Task: estimate the HSE result for Y2MnPt3Si4 (P-4m2).
Answer: density of states N(E) averaged over approximately E$_F$ ± 0.4 eV 0.346 states/eV per atom